[DFT-PBEsol] Ta2FeIr2CoAl2 in P-4m2: density = 13.55 g/cm³, mean distance to the closest neighbouring atom = 2.625 Å, lattice constant a = 4.299 Å, lattice parameter c = 6.067 Å, mean distance between the tantalum site and the 8 closest atoms = 2.631 Å
[DFT-r2SCAN] Nb4O5 in I4/m: density = 7.566 g/cm³, mean distance to the closest neighbouring atom = 2.163 Å, lattice constant a = 6.816 Å, lattice parameter c = 4.267 Å, mean distance between the O site and its first-shell neighbors = 2.187 Å
[DFT-r2SCAN] W2MoGa2 in P4/mbm: density = 13.22 g/cm³, mean distance to the closest neighbouring atom = 2.527 Å, lattice constant a = 6.691 Å, lattice parameter c = 3.383 Å, mean distance between the tungsten site and the 6 closest atoms = 2.605 Å
[DFT-r2SCAN] SnSiC4P8 in P-43m: density = 0.880 g/cm³, mean distance to the closest neighbouring atom = 1.729 Å, lattice constant a = 9.418 Å, mean distance between the P site and its first-shell neighbors = 1.609 Å